{"formula": "Al3PAs2", "sg": "Imm2", "xc": "DFT-LDA", "remark": "doubtful", "electron band mass [mₑ]": 0.31}
{"formula": "GaAlNP", "sg": "Cc", "xc": "DFT (r2SCAN)", "electron band mass [mₑ]": 0.35}
{"formula": "SrBaTi2N4", "sg": "P4mm", "xc": "DFT (r2SCAN)", "remark": "doubtful", "electron band mass [mₑ]": 0.31}
{"formula": "Ga3PAsSb", "sg": "Imm2", "xc": "DFT (PBEsol)", "remark": "doubtful: the gap is so narrow that the bands may be inverted", "electron band mass [mₑ]": 0.03}
{"formula": "Cs2PtH4", "sg": "I4/mmm", "xc": "v2-sregTM", "electron band mass [mₑ]": 0.55}
{"formula": "Ge3Se4O2", "sg": "P1", "xc": "DFT (PBEsol)", "electron band mass [mₑ]": 0.33}
{"formula": "Sn2F3Cl", "sg": "Cmcm", "xc": "SOGGA", "electron band mass [mₑ]": 0.57}
{"formula": "Rb2SF4Cl2", "sg": "I4/m", "xc": "DFT (r2SCAN)", "remark": "doubtful", "electron band mass [mₑ]": 1.83}
{"formula": "LaPdSb", "sg": "F-43m", "xc": "DFT (PBEsol)", "electron band mass [mₑ]": 0.42}
{"formula": "Fr2TlIn3Cl6", "sg": "Amm2", "xc": "DFT (PBEsol)", "electron band mass [mₑ]": 0.52}
{"formula": "Zn5S4Te", "sg": "I-4m2", "xc": "DFT-LDA", "electron band mass [mₑ]": 0.15}
{"formula": "ScClBr2", "sg": "C2/m", "xc": "r²SCAN+D3(BJ)", "remark": "doubtful", "electron band mass [mₑ]": 1.64}